When La2Ru3B5 [C2] is calculated with r2SCAN meta-GGA, the absorption of a small sphere in water (400 to 700 nm) is 12 μm²/μm³ and the absorption of a small sphere in water (700 to 1350 nm) is 4.4 μm²/μm³.
We ran r2SCAN meta-GGA on Ca3CuZn3 [C2/m] and found that its elastic constant (C44) is 23.7 GPa, its elastic constant (C55) is 16.2 GPa, its elastic constant (C66) is 21.7 GPa, its elastic constant (C15) is -1.3 GPa, its elastic constant (C25) is 3.2 GPa and its elastic constant (C35) is -3.0 GPa.
We ran r2SCAN meta-GGA on Mo12NiAl3 [Pmmm] and found that its permittivity at 633 nm (ε1) is 3.0 and its permittivity at 633 nm (ε2) is 34.
We ran r2SCAN meta-GGA on Mg4GeSi [R-3m] and found that its nearest neighbours (Mg–Si) is 2.74 Å and its nearest neighbours (Mg–Ge) is 2.75 Å.